1. monoclinic C8H8BrNTe2 (P2_1, monoclinic): MACE-MPA-0 (machine-learned potential) (remark: doubtful: it includes the strain energy of another functional's geometry) formation energy from the elements 0.01 eV per atom
2. monoclinic Sn7Si2C3 (Cm, monoclinic): r2SCAN meta-GGA formation energy from the elements 0.63 eV per atom
3. Pb2I3Br (P-3m1): r2SCAN meta-GGA formation energy from the elements -0.75 eV per atom
4. monoclinic Ga2AlB2As5 (Cm, monoclinic), Cm ordered phase, 50% dissimilar pairs: MS1 (remark: doubtful: it includes the strain energy of another functional's geometry) formation energy from the elements -0.17 eV per atom
5. monoclinic ZrSnSe4 (P2/m, monoclinic): HSE06 hybrid DFT (remark: doubtful: it includes the strain energy of another functional's geometry) formation energy from the elements -0.91 eV per atom
6. monoclinic AsSbSeTe2 (C2, monoclinic): r2SCAN meta-GGA (remark: doubtful: it includes the strain energy of another functional's geometry) formation energy from the elements 0.01 eV per atom
7. tetragonal FeCo2Al3 (I4/mmm, tetragonal): DFT (PBEsol) formation energy from the elements -0.54 eV per atom
8. ZrRhAl5 (P4/mmm): HSE06 hybrid DFT (remark: doubtful: it includes the strain energy of another functional's geometry) formation energy from the elements -0.76 eV per atom
9. tetragonal W3Si4 (I4/mmm, tetragonal): r2SCAN meta-GGA formation energy from the elements -0.27 eV per atom
10. rhombohedral InAlTe2 (R-3m, rhombohedral): RPA@r2SCAN formation energy from the elements -0.41 eV per atom
11. orthorhombic K2PdS2 (Cmc2_1, orthorhombic): PET-OMat-S (machine-learned potential) formation energy from the elements -0.91 eV per atom
12. rhombohedral Co2Fe3Ni2 (R3m, rhombohedral): r2SCAN meta-GGA (remark: doubtful: it includes the strain energy of another functional's geometry) formation energy from the elements 0.08 eV per atom
13. monoclinic InHfTi2N4 (P2/m, monoclinic): optPBE-vdW (remark: doubtful: it includes the strain energy of another functional's geometry) formation energy from the elements -1.15 eV per atom
14. tetragonal Pt2AuAl (P4/mmm, tetragonal): HSE06 hybrid DFT formation energy from the elements -0.75 eV per atom
15. SnSb4Se7 (P-3m1): BEEF-vdW formation energy from the elements -0.29 eV per atom
16. HgZn3Se3Te (Imm2): PET-OMAD-S (machine-learned potential) formation energy from the elements -0.47 eV per atom
17. monoclinic InGaSbAs (Pm, monoclinic): PET-MAD-S 1.6 (machine-learned potential) formation energy from the elements -0.28 eV per atom
18. rhombohedral CoSnBi (R-3m, rhombohedral): r2SCAN+D3(BJ) formation energy from the elements 0.18 eV per atom
19. monoclinic Ir2I5Br (Cm, monoclinic): rev-vdW-DF2 formation energy from the elements -0.42 eV per atom
20. trigonal NiPd3InSn (P3m1, trigonal): r2SCAN meta-GGA formation energy from the elements -0.36 eV per atom
21. Ba6ZrO8 (Fm-3m): r2SCAN meta-GGA formation energy from the elements -3.04 eV per atom
22. hexagonal NaScTe2 (P6_3/mmc, hexagonal): DFT-LDA formation energy from the elements -1.22 eV per atom
23. tetragonal BaVMnP2 (I-4m2, tetragonal): rVV10 (remark: doubtful) formation energy from the elements -0.81 eV per atom
24. BaCa5ZrO8 (Immm): MACE-MPA-0 (machine-learned potential) formation energy from the elements -3.07 eV per atom
25. trigonal Al2Ga2NAs3 (P3m1, trigonal): r2SCAN meta-GGA formation energy from the elements -0.39 eV per atom
26. trigonal Hg3ZnS2Se2 (P3m1, trigonal): MACE-MPA-0 (machine-learned potential) formation energy from the elements -0.28 eV per atom
27. rhombohedral CaCrF6 (R-3, rhombohedral): DFT (PBEsol) formation energy from the elements -3.04 eV per atom
28. RuAg2Cu3 (P3m1): r2SCAN meta-GGA formation energy from the elements 0.24 eV per atom
29. Y2NiZn (P21/m): r2SCAN+rVV10 (remark: doubtful: it includes the strain energy of another functional's geometry) formation energy from the elements -0.37 eV per atom
30. Sn2PSe2 (R-3m): RPA@r2SCAN (remark: doubtful: it includes the strain energy of another functional's geometry) formation energy from the elements -0.26 eV per atom
31. monoclinic CsNaO2 (C2/c, monoclinic): DFT (PBEsol) formation energy from the elements -1.05 eV per atom
32. MoCr2C (Cmcm): WC (remark: doubtful: it includes the strain energy of another functional's geometry) formation energy from the elements -0.10 eV per atom